Simulation summary

## Ca2CdBiSb [Cmc21]
r2SCAN+rVV10 results
formation energy from the elements: -0.89 eV per atom

## YNi4Cu [P-6m2, #187]
r2SCAN meta-GGA results
formation energy from the elements: -0.27 eV per atom

## Ra2N2H [C2/c, #15]
r2SCAN meta-GGA results
formation energy from the elements: -0.50 eV per atom

## Y2Si3 [Imm2, #44]
r2SCAN meta-GGA results
formation energy from the elements: -0.67 eV per atom

## Na3Mn2CrS6 [C2/m, #12]
r2SCAN meta-GGA results
formation energy from the elements: -1.17 eV per atom

## Y4SnPS2 [P2/m, #10]
r2SCAN meta-GGA results
formation energy from the elements: -1.79 eV per atom

## Ba2Mg3Ga2 [C2/m, #12]
r2SCAN meta-GGA results
formation energy from the elements: -0.27 eV per atom

## CrPt8 [I4/mmm, #139]
r2SCAN meta-GGA results
formation energy from the elements: -0.17 eV per atom

## EuGe3 [P6_3/mmc, #194]
r2SCAN meta-GGA results
formation energy from the elements: -0.36 eV per atom

## Pt12AgIn3 [P4/mmm, #123]
r2SCAN meta-GGA results
formation energy from the elements: -0.31 eV per atom

## MgHfAgAu [F-43m]
r2SCAN meta-GGA results
formation energy from the elements: -0.35 eV per atom

## Y6CP2Se3 [C2/m, #12]
r2SCAN meta-GGA results
formation energy from the elements: -1.83 eV per atom

## Tl3Y2PuS6 [C2/m]
r2SCAN+rVV10 results
formation energy from the elements: -1.66 eV per atom

## C13H17NO2S [P-1, #2]
r2SCAN+rVV10 results
formation energy from the elements: -0.18 eV per atom

## LaYS3 [Pnma]
r2SCAN meta-GGA results
formation energy from the elements: -2.47 eV per atom

## MnP4 [C2/c, #15]
r2SCAN meta-GGA results
formation energy from the elements: -0.34 eV per atom